Q: What does B2GP-PLYP-D3(BJ)//ωB97X-D3(BJ) give for the Cl-loss channel forming GaFCl⁻ in DEA to gaseous GaFCl2 (remark: not checked against measurements)?
A: The thermochemical threshold at 0 K is 1.14 eV.

Task: estimate the RPBE//rev-vdW-DF2 result for the fragmentation of adsorbed Si3H8 into SiH3SiH2 and SiH3 adspecies on Si-terminated NiSi2(111) (remark: the reactant is unbound in this method, so this means little).
Answer: forward barrier Ea,fwd, referenced to the adsorbed reactant 1.05 eV

Q: What does ωB97X-D3(BJ) give for gaseous NbF5(NH3)⁻ (doublet, anion of: amminepentafluoroniobium)?
A: The ZPE correction is 1.295 eV.

Task: estimate the PBEsol + Kubo-Greenwood result for Ir lattice sites left vacant at random in IrSi in Pnma (concentration 24% on the iridium sublattice, 12.0 per 100 sites overall, frozen ions, orientationally averaged) (remark: not checked against measurements; over 15% unsure, as the sampled cells differ; the true value may be far higher, owing to localization; part may come from the host's own distortion; a cell changed shape, which a film might not allow).
Answer: residual electrical resistivity 556 μΩ-cm and ratio of residual resistivity ρ0 to defect content 46 μΩ cm per % of sites

Q: What does DD-RSH-CAM give for Si on Se's site in As2Se3 in C2/m (on the 4i site with 3 As neighbours at a mean 2.64 Å) (remark: a further charge may be stable; this method missed its lab check)?
A: The maximum stable charge state is 0.00 e and the lower end of the stable charge-state range is -2 e.

Task: estimate the r2SCAN+rVV10//rev-vdW-DF2 result for VCl5 in P-1 (remark: not checked against measurements; has imaginary modes).
Answer: heat of formation at 298 K from solid vanadium and Cl2 gas at 1 bar, with harmonic phonons -1.259 eV per atom

Task: estimate the HSE06 on r2SCAN geometries result for an O atom (bonded to 1 In, 1 Ga and 1 Zn at 1.83 to 2.21 Å) in amorphous phase of In-Ga-Zn-O with 2:2:1 cation stoichiometry (quenched sample no. 3, free of defects) (remark: such values missed their lab check; a learned potential made the glass).
Answer: ¹⁷O C_Q 5.93 MHz

Q: What does PBE0-D3(BJ) on r2SCAN+rVV10 geometries give for the reaction Si-OH + H2 → Si-H + H2O of one molecule with one Si-OH bond in Si36O75H6 model of amorphous SiO2 with a 1:6 OH-to-Si ratio (single typical site, bond length 1.61 Å, target Si coordination: 4 O, leaving O coordination: 1 H and 1 Si, angle to the bond at O: 127°) (remark: the same calculation in r2SCAN+rVV10 missed its lab check on reaction energies; the glass is a bond-switching model)?
A: The E(reacted glass) + E(gas-phase by-product) − E(pristine glass) − E(gas-phase reactant) is 1.03 eV.

Task: estimate the binary-encounter-Bethe (BEB) theory on Hartree-Fock orbitals with an ωB97M-V threshold result for gaseous B(O)Me (name: methyloxoboron) (remark: not checked against measurements).
Answer: total electron ionization cross section at 15 eV 0.295 Å², total electron ionization cross section at 20 eV 1.39 Å², total electron ionization cross section at 30 eV 3.31 Å², total electron ionization cross section at 50 eV 5.08 Å², total electron ionization cross section at 70 eV 5.60 Å² and total electron ionization cross section at 100 eV 5.61 Å²

Task: estimate the RPBE ΔSCF on r2SCAN+rVV10 geometries result for an O atom (in C4MoO4; bonded to C; O-C 1.14 Å; one of 2 alike) of reacted Mo(CO)6 (split into C4MoO4 (on Rh) and 2 × CO (on Rh)) on adsorbate-free Rh(111) (adsorption density 1.01 nm⁻²) (remark: its lab check passed, but had no case like this; other products may be lower; a charge-transfer final state, so the main line may lie higher).
Answer: O 1s BE (vs. EF, one-point calibration to experiment) 531.55 eV

Task: estimate the PBE0-D3(BJ)//ωB97X-D3(BJ) result for the gas-phase dissociation Sc(SH) → Sc + SH (remark: not checked against measurements; a ground state's spin is unsure).
Answer: energy required to break the bond at T = 0 K 3.36 eV

Q: What does detailed balance with unit sticking on RPBE//rev-vdW-DF2 give for CH3NCH2 adsorbed on Al-terminated RuAl(100) (remark: the same calculation in rev-vdW-DF2 missed its lab check on binding energies)?
A: The log10 of the desorption rate constant in s⁻¹ at 200 °C is 8.7, the log10 of the desorption rate constant in s⁻¹ at 300 °C is 10.2 and the log10 of the desorption rate constant in s⁻¹ at 400 °C is 11.3.

Q: What does HSE06+D3(BJ)//r2SCAN+rVV10 give for a cluster of 4 Ag atoms on the 2×1-reconstructed Si(100) surface with one H adsorbed on each dimer atom (best structure from the search, no reaction with the substrate) (remark: the same calculation in r2SCAN+rVV10 missed its lab check; rests on an intact structure that is metastable against reacting with the surface; the flat form isn't level)?
A: The energy released per atom when isolated adatoms aggregate into the cluster (positive if exothermic) is 0.60 eV, the cohesive energy per atom of the adsorbed cluster, including its bonding to the surface, vs. free atoms (positive = bound) is 1.68 eV and the ΔE of fission into supported clusters of size 2 and 2 is 0.80 eV.

Q: What does rev-vdW-DF2 give for the decomposition Ti(CH3)Cl3* → Ti(CH3)Cl2* + Cl* over Al-terminated γ-TiAl(110) (remark: this method missed its lab check)?
A: The forward barrier Ea,fwd, referenced to the adsorbed reactant is 0.55 eV and the apparent activation energy relative to the gas-phase reactant is -1.81 eV.

Q: What does scalar-relativistic ωB97M-V give for a two-atom system of uncharged Pd and I in free space (lowest-lying state found, central collision (b = 0), energy in the centre-of-mass frame) (remark: not checked against measurements)?
A: The minimum internuclear distance at a collision energy of 1000 eV is 0.722 Å and the minimum internuclear distance at a collision energy of 3000 eV is 0.522 Å.

Q: What does r²SCAN give for the silicon–lithium complex (Si_Ga–Li_Ga) in wurtzite GaN in P6_3mc (charge -1, Cs symmetry, local vibrational mode: the 3rd highest of 5 found about its light atoms) (remark: further local modes may be missing; may lie within the host's longitudinal optical band)?
A: The ²⁸Si→³⁰Si isotope shift of the harmonic frequency for the defect's Si atom is -4.7 cm^-1.